compound & space group & functional & result \\
\hline
CsRbSnI₄ & I4mm & r2SCAN + SOC & spin splitting ΔE_VB 2 meV; spin-splitting coefficient α_VB 0.34 eV Å; spin splitting Δ_CB 2 meV; spin-splitting parameter α of the conduction band 0.33 eV Å \\
Rb₂SiBrCl₅ & I4mm & r2SCAN + SOC & spin splitting ΔE_VB 0.00 meV; spin splitting Δ_CB 0.00 meV \\
Bi₂AlS₄I & C2/m & r2SCAN + SOC & spin splitting ΔE_VB 0.00 meV; spin-splitting coefficient α_VB 0.00 eV Å; spin splitting Δ_CB 0.00 meV; spin-splitting parameter α of the conduction band 0.00 eV Å \\
C6H5N2O6Rb & P21/c & r2SCAN + SOC & spin splitting ΔE_VB 0.00 meV; spin-splitting coefficient α_VB 0.00 eV Å; spin splitting Δ_CB 0.00 meV; spin-splitting parameter α of the conduction band 0.00 eV Å \\
calcite-type gallium orthoborate & - & r2SCAN + SOC & spin splitting ΔE_VB 0.00 meV; spin-splitting coefficient α_VB 0.00 eV Å; spin splitting Δ_CB 0.00 meV; spin-splitting parameter α of the conduction band 0.00 eV Å \\
C₇H₇Cl₂N & P2₁/c & r2SCAN + SOC & spin splitting ΔE_VB 0.00 meV; spin-splitting coefficient α_VB 0.00 eV Å; spin splitting Δ_CB 0.00 meV; spin-splitting parameter α of the conduction band 0.00 eV Å \\
Pa2OF8 & C2/m & r2SCAN + SOC & spin splitting ΔE_VB 0.00 meV; spin-splitting coefficient α_VB 0.00 eV Å; spin splitting Δ_CB 0.00 meV; spin-splitting parameter α of the conduction band 0.00 eV Å \\
C₁₆H₁₀ClNO₂ & P1̄ & r2SCAN + SOC & spin splitting ΔE_VB 0.00 meV; spin-splitting coefficient α_VB 0.00 eV Å; spin splitting Δ_CB 0.00 meV; spin-splitting parameter α of the conduction band 0.00 eV Å \\
ordered Ga₀.₅Al₀.₅PO₄ & C2 & r2SCAN + SOC & spin splitting ΔE_VB 0.00 meV; spin splitting Δ_CB 0.00 meV \\
CaCuScTeSe₂ & Cmcm & r2SCAN + SOC & spin splitting ΔE_VB 0.00 meV; spin-splitting coefficient α_VB 0.00 eV Å; spin splitting Δ_CB 0.00 meV; spin-splitting parameter α of the conduction band 0.00 eV Å \\
bismuth trisulfide & C2/m & r2SCAN + SOC & spin splitting ΔE_VB 0.00 meV; spin-splitting coefficient α_VB 0.00 eV Å; spin splitting Δ_CB 0.00 meV; spin-splitting parameter α of the conduction band 0.00 eV Å \\
Cs₂MgBr₃Cl & Immm & r2SCAN + SOC & spin splitting ΔE_VB 0.00 meV; spin-splitting coefficient α_VB 0.00 eV Å; spin splitting Δ_CB 0.00 meV; spin-splitting parameter α of the conduction band 0.00 eV Å \\
AgCuCdSiS₄ & I4̄ & r2SCAN + SOC & spin splitting ΔE_VB 1 meV; spin-splitting coefficient α_VB 0.09 eV Å; spin splitting Δ_CB 0.00 meV \\
NaY(NH₂)₄ & Cc & r2SCAN + SOC & spin splitting ΔE_VB 1 meV; spin splitting Δ_CB 0.00 meV \\
Ba₃Ge₂B₆O₁₆ & P1̄ & r2SCAN + SOC & spin splitting ΔE_VB 0.00 meV; spin-splitting coefficient α_VB 0.00 eV Å; spin splitting Δ_CB 0.00 meV; spin-splitting parameter α of the conduction band 0.00 eV Å \\
AgBiMoO₅ & C2/c & r2SCAN + SOC & spin splitting ΔE_VB 0.00 meV; spin-splitting coefficient α_VB 0.00 eV Å; spin splitting Δ_CB 0.00 meV; spin-splitting parameter α of the conduction band 0.00 eV Å \\